DFT results

Sc3ZnS in Cmcm; GGA-PBEsol; B0 83 GPa
Ce2Br5 in P21/m; HISS; highest spin moment of any atom 1.158 Bohr magnetons
SrSnP2O8 in C2/m; r²SCAN; calculated widest gap in the density of states around EF 4.614 eV; calculated HOMO-LUMO gap 4.614 eV [measured: SrSnP2O8 (phase not stated): optical gap 3.76 eV (UV absorption edge, UV-Vis absorption)]
BaSi2, film, in (010) orientation,, thickness ≈ 8 Å, Ca substituted for the outermost Ba; r²SCAN; mean density of states in a window of roughly ±0.2 eV centred on EF 0.358 states/eV per atom
ZrNb2Te6 in C2/m, nanosheet, 1-layer-thick film; optB86b-vdW; work function 4.87 eV
InAl2Sb3 in Pm, neutral Sb-on-In antisite defect (Sb_In) (site 2 of 2), vs. pure elements, 48 atoms/cell; GGA-PBEsol; formation energy E_f 1.39 eV
rock-salt TiC in Fm-3m, Cl substituting for C, 1 in 27; LDA; mean density of states in a window of roughly ±0.4 eV centred on EF 0.207 states/eV per atom
SrIr2B2 in Fddd, C on the B site (C_B), 1 of 12 replaced; HSE; mean density of states in a window of roughly ±0.4 eV centred on EF 0.137 states/eV per atom
Ga2Al3BAs6 in Pm, neutral Al vacancy (site 2 of 3), 24-atom cell, from the pure elements; PET-OMAD-S (machine-learned potential); formation energy E_f 3.16 eV
RuRhPtAl3 in Amm2, neutral Rh-on-Pt antisite defect (Rh_Pt), periodic cell with 24 atoms; HISS; mean density of states in a window of roughly ±0.4 eV centred on EF 0.151 states/eV per atom
SiSn in Pmna, (100) surface, 4.2 Å film, hydrogen-capped; r²SCAN; EA 3.23 eV
Ni2AgTe3 in P-3m1, I on the Te site (I_Te), 1 of 18 replaced; vdW-DF2 (remark: doubtful: it includes the strain energy of another functional's geometry); substitution energy -0.22 eV
Fe8Al2Si (100) surface in C2/m, 10.0 Å slab; HISS; net magnetization 2.00 μB/atom
ordered Ba2As0.5P0.5 (101) surface in P4/mmm, 13.2 Å slab; WC; mean density of states in a window of roughly ±0.2 eV centred on EF 0.806 states/eV per atom
La2H5 in I41/amd, (110) surface, 9.7 Å film; HISS (remark: doubtful: it includes the strain energy of another functional's geometry); surface energy per unit area 0.86 J m-2
ScCoP (010) surface in Pnma, 9.3 Å slab; r²SCAN-L (remark: doubtful: it includes the strain energy of another functional's geometry); surface energy per unit area 2.03 J m-2
TiPd9Te2 in P4/mmm, neutral Ti-on-Te antisite defect (Ti_Te), vs. pure elements, 24 atoms/cell; MACE-MPA-0 (machine-learned potential); formation energy E_f -1.51 eV
Ba2UMnS2O4 in I4/mmm; GGA-PBEsol (remark: doubtful: the cell and its end members may not have kept one structure); mixing energy relative to Ba2UMnO6 and Ba2UMnS6 in the Fm-3m structure 59.74 meV per atom
Hf2Zr2VS10 in C2/m; r²SCAN+D3(BJ); mean density of states in a window of roughly ±0.4 eV centred on EF 0.147 states/eV per atom; DOS spin polarization near EF 68.93 %; highest spin moment of any atom 1.086 Bohr magnetons
YIrPtSi2 in P4/nmm, neutral Si vacancy (5-fold site), 40-atom cell; HSE; mean density of states in a window of roughly ±0.4 eV centred on EF 0.271 states/eV per atom
AuPd2InSn2 (10-10) surface in P-3m1, 15.9 Å slab; GGA-PBEsol; mean density of states in a window of roughly ±0.2 eV centred on EF 0.463 states/eV per atom
Zr2TiMoSe8 in C2/m, nanosheet, number of layers: 2; r²SCAN; mean density of states in a window of roughly ±0.2 eV centred on EF 0.496 states/eV per atom
Co3Pd in I4/mmm, (100) surface, 5.4 Å film; HSE (remark: doubtful: the run may have ended in a false, metastable or unconverged electronic or spin state); net magnetization 1.59 μB/atom
CaAu2Si2 in I4/mmm, (100) surface, 6.5 Å film; PBEsol+D3(BJ); work function 4.14 eV